{"compound": "amorphous gallium zinc oxide (Ga:Zn = 1:5 in atomic ratio) with interstitial oxygen", "system": "at a site where it rests at charge 0 as a peroxide ion, with O bonded to Zn at 1.93 Å, Zn at 2.08 Å, and O bonded to Zn at 1.94 Å, Zn at 1.98 Å", "method": "HISS", "remark": "a learned potential made the glass; not checked against measurements, and a related check on crystals missed; a single hole may be bound too weakly; one site in one model; includes a lasting rearrangement of the glass; a lower form of another sort isn't counted", "double acceptor level (-/2-) below E_c [eV]": 2.41, "double acceptor level (-/2-) above E_v [eV]": 0.98}
{"compound": "self-trapped holes (a peroxide at charge +2) in amorphous In-Ga-Zn oxide (In:Ga:Zn = 4:1:1)", "system": "on atoms within a few Å of an O site at the top of the valence band, originally bonded to Zn at 2.01 Å, Zn at 2.02 Å, In at 2.13 Å, In at 2.27 Å", "method": "DD-PBE0", "remark": "a learned potential made the glass; not checked against measurements, and a related check on crystals missed; one site in one model", "transition level (2+/0) below E_c [eV]": 1.41, "transition level (2+/0) above E_v [eV]": 1.44}
{"compound": "+2 charged peroxide defect (self-trapped holes) in amorphous indium gallium zinc oxide (In:Ga:Zn = 1:4:1)", "system": "on atoms within a few Å of an O site at the top of the valence band, originally bonded to Ga at 1.82 Å, Zn at 2.00 Å, In at 2.12 Å", "method": "r2SCAN meta-GGA", "remark": "a learned potential made the glass; not checked against measurements, and a related check on crystals missed; one site in one model; the holes would rather be in the valence band", "transition level (2+/0) below E_c [eV]": 2.02, "transition level (2+/0) above E_v [eV]": -0.33}
{"compound": "self-trapped holes (a peroxide at charge +2) in amorphous In-Ga oxide (In:Ga = 1:5)", "system": "on atoms within a few Å of an O site at the top of the valence band, originally bonded to Ga at 1.81 Å, Ga at 1.98 Å, In at 2.07 Å", "method": "HSE06 hybrid DFT", "remark": "a learned potential made the glass; not checked against measurements, and a related check on crystals missed; one site in one model", "transition level (2+/0) below E_c [eV]": 2.24, "transition level (2+/0) above E_v [eV]": 0.95}
{"compound": "F on O's site in amorphous In-Ga-Zn oxide (In:Ga:Zn = 3:1:1)", "system": "at an O site originally bonded to Ga at 1.86 Å, Zn at 2.06 Å, In at 2.34 Å, In at 2.48 Å", "method": "DD-PBE0", "remark": "a learned potential made the glass; not checked against measurements; one site in one model", "transition level (+/-) below E_c [eV]": -0.87}
{"compound": "chlorine substituting for oxygen in amorphous indium zinc oxide with In:Zn = 1:2", "system": "at an O site originally bonded to Zn at 1.87 Å, Zn at 1.89 Å, In at 2.13 Å", "method": "HISS", "remark": "a learned potential made the glass; not checked against measurements; one site in one model; includes a lasting rearrangement of the glass", "transition level (+/-) below E_c [eV]": -0.75}
{"compound": "one N atom replacing one O atom in a-InGaZnO4 at a reduced density of 5.53 g/cm³", "system": "at an O site originally bonded to Zn at 1.98 Å, In at 2.15 Å, In at 2.40 Å, In at 2.40 Å", "method": "DD-PBE0", "remark": "a learned potential made the glass; not checked against measurements, and a related check on crystals missed; a single hole may be bound too weakly; one site in one model", "donor level (+/0) below E_c [eV]": 0.48, "acceptor level (0/-) below E_c [eV]": 1.07, "donor level (+/0) above E_v [eV]": 3.20, "acceptor level (0/-) above E_v [eV]": 2.60}
{"compound": "hafnium adatom on free-standing monolayer hexagonal BN", "method": "rev-vdW-DF2", "remark": "the conduction band edge is a weakly bound state; such values missed their lab check", "double donor level (2+/+) below E_c [eV]": 5.95, "donor level (+/0) below E_c [eV]": 3.08, "acceptor level (0/-) below E_c [eV]": 0.27}
{"compound": "nitrogen substituting for oxygen in amorphous gallium zinc oxide with Ga:Zn = 5:1", "system": "at an O site originally bonded to Ga at 1.82 Å, Ga at 1.84 Å, Ga at 1.95 Å", "method": "DD-PBE0", "remark": "a learned potential made the glass; not checked against measurements, and a related check on crystals missed; a single hole may be bound too weakly; one site in one model; may include the glass's own relaxation; includes a lasting rearrangement of the glass", "donor level (+/0) below E_c [eV]": 1.03, "donor level (+/0) above E_v [eV]": 3.62}
{"compound": "amorphous gallium zinc oxide (Ga:Zn = 1:1 in atomic ratio) with interstitial hydrogen", "system": "mean over samples", "method": "r2SCAN meta-GGA", "remark": "a learned potential made the glass; not checked against measurements; the RPA puts such levels lower in energy", "charge transition level ε(+1/-1) below the CBM using the lowest-energy site of each charge state (-1 state restricted to the hydride) [eV]": -0.46, "energy separation E_C − E_T for the +1/-1 transition between the lowest-energy sites of the two charge states [eV]": -0.43}
{"compound": "interstitial O in amorphous Ga-Zn oxide (Ga:Zn = 1:2)", "system": "at a site where it rests at charge 0 as a peroxide ion, with O bonded to Ga at 1.90 Å, Zn at 2.08 Å, and O bonded to Zn at 1.92 Å, Zn at 1.98 Å", "method": "HSE06 hybrid DFT", "remark": "a learned potential made the glass; not checked against measurements, and a related check on crystals missed; a single hole may be bound too weakly; one site in one model; a lower form of another sort isn't counted", "acceptor level (0/-) below E_c [eV]": 0.49, "double acceptor level (-/2-) below E_c [eV]": 1.61, "acceptor level (0/-) above E_v [eV]": 2.06, "double acceptor level (-/2-) above E_v [eV]": 0.95}
{"compound": "H_i in amorphous In2O3", "system": "mean over samples", "method": "HISS", "remark": "a learned potential made the glass; not checked against measurements", "charge transition level ε(+1/-1) below the CBM using the lowest-energy site of each charge state (-1 state restricted to the hydride) [eV]": -1.00}
{"compound": "amorphous indium gallium oxide (In:Ga = 1:2 in atomic ratio) with interstitial oxygen", "system": "at a site where it rests at charge 0 as a peroxide ion, with O bonded to Ga at 1.90 Å, Ga at 1.97 Å, and O bonded to In at 2.15 Å, In at 2.26 Å", "method": "DD-PBE0", "remark": "a learned potential made the glass; not checked against measurements, and a related check on crystals missed; a single hole may be bound too weakly; one site in one model", "acceptor level (0/-) below E_c [eV]": 1.29, "double acceptor level (-/2-) below E_c [eV]": 2.07, "acceptor level (0/-) above E_v [eV]": 2.71, "double acceptor level (-/2-) above E_v [eV]": 1.93}
{"compound": "oxygen interstitial defect in amorphous In-Ga-Zn oxide of metal composition In:Ga:Zn = 2:3:1", "system": "at a site where it rests at charge 0 as a peroxide ion, with O bonded to Ga at 2.11 Å, In at 2.20 Å, In at 2.54 Å, and O bonded to Ga at 2.16 Å, In at 2.17 Å, In at 2.48 Å", "method": "DD-PBE0", "remark": "a learned potential made the glass; not checked against measurements, and a related check on crystals missed; one site in one model; includes a lasting rearrangement of the glass", "transition level (0/2-) below E_c [eV]": 1.69, "transition level (0/2-) above E_v [eV]": 2.15}
{"compound": "N on O's site in amorphous In-Ga oxide (In:Ga = 1:1)", "system": "at an O site originally bonded to Ga at 1.90 Å, Ga at 1.92 Å, In at 2.24 Å", "method": "HSE06 hybrid DFT", "remark": "a learned potential made the glass; not checked against measurements, and a related check on crystals missed; a single hole may be bound too weakly; one site in one model; may include the glass's own relaxation", "acceptor level (0/-) below E_c [eV]": 0.90, "acceptor level (0/-) above E_v [eV]": 1.73}
{"compound": "V_O in a-Ga-Zn-O (Ga:Zn = 2:1)", "system": "168-atom sample no. 4", "method": "HSE06 (relaxed in HSE06)", "remark": "a learned potential made the glass; not checked against measurements; the RPA puts such levels lower in energy", "energy separation E_C − E_T for the +2/0 transition between the lowest-energy sites of the two charge states [eV]": 0.39}